First-principles data

| Formula | Space group | Functional | Result |
|---|---|---|---|
| trigonal Tl3CuAu2Cl9 | P-3m1, #164 | r2SCAN+rVV10 | minimum copper–chlorine bond distance d_min 2.39 Å; minimum gold–chlorine bond distance d_min 2.50 Å; minimum thallium–chlorine bond distance d_min 3.42 Å |
| tetragonal MoCr3Pd12 | P4/mmm, #123 | r²SCAN | minimum chromium–palladium bond distance d_min 2.73 Å; minimum molybdenum–palladium bond distance d_min 2.73 Å; nearest-neighbour Pd–Pd distance 2.73 Å |
| Sr2Pb(OH)8 | P21/c | r²SCAN | minimum oxygen–hydrogen bond distance d_min 0.96 Å; minimum lead–oxygen bond distance d_min 2.16 Å; minimum strontium–oxygen bond distance d_min 2.51 Å |
| orthorhombic DyAgSe2 | P212121, #19 | r²SCAN | minimum silver–selenium bond distance d_min 2.71 Å; minimum dysprosium–selenium bond distance d_min 2.85 Å |
| Ca3Er2PuN6 | C2/m | r²SCAN | minimum plutonium–nitrogen bond distance d_min 2.15 Å; minimum erbium–nitrogen bond distance d_min 2.38 Å; minimum calcium–nitrogen bond distance d_min 2.48 Å |
| orthorhombic Na3Sr(O2)4 | Fmmm, #69 | r²SCAN | nearest-neighbour O–O distance 1.36 Å; minimum sodium–oxygen bond distance d_min 2.38 Å; minimum strontium–oxygen bond distance d_min 2.51 Å |
| K3BiCl6 | P21/c | r2SCAN+rVV10 | minimum bismuth–chlorine bond distance d_min 2.71 Å; minimum potassium–chlorine bond distance d_min 3.02 Å |
| orthorhombic TiSbTe | Immm, #71 | r²SCAN | nearest-neighbour Sb–Sb distance 2.81 Å; minimum titanium–tellurium bond distance d_min 2.83 Å |